We ran r2SCAN+rVV10 on CsGa19Ge17Te18 (space group R3m) and found that its bulk modulus is 16 GPa. We ran r2SCAN meta-GGA on LiZnAs (space group #186) and found that its bulk modulus is 61 GPa. We ran r2SCAN+rVV10 on BiPd3O6 (space group #65) and found that its bulk modulus is 193 GPa. When TiNbMn2Ga (space group I4mm) is calculated with r2SCAN meta-GGA, the bulk modulus is 143 GPa. We ran r2SCAN+rVV10 on Rb3ScNb2O8 (space group #164) and found that its bulk modulus is 51 GPa. When Os2VGa (space group #225) is calculated with r2SCAN meta-GGA, the bulk modulus is 295 GPa. When Li6B7C5 (space group #189) is calculated with DFT (PBE), the bulk modulus is 140 GPa. We ran r2SCAN meta-GGA on LiGeSiN3 (space group #9) and found that its bulk modulus is 151 GPa. We ran r2SCAN+rVV10 on KNa3TeO5 (space group #12) and found that its bulk modulus is 54 GPa. We ran r2SCAN meta-GGA on Ti4VS5 (space group #187) and found that its bulk modulus is 129 GPa. When CaAl2O4 (space group #13) is calculated with r2SCAN meta-GGA, the bulk modulus is 151 GPa. When Zn(BF4)2 (space group #147) is calculated with r2SCAN+rVV10, the bulk modulus is 26 GPa. We ran DFT (PBE) on Zr2Sb (space group I4/mmm) and found that its bulk modulus is 107 GPa. We ran r2SCAN meta-GGA on fergusonite YNbO4 (space group #15) and found that its bulk modulus is 151 GPa. We ran r2SCAN meta-GGA on Cu3Ag2AuSi (space group #166) and found that its bulk modulus is 128 GPa. We ran r2SCAN meta-GGA on RbTlF2 (space group Fd-3m) and found that its bulk modulus is 35 GPa.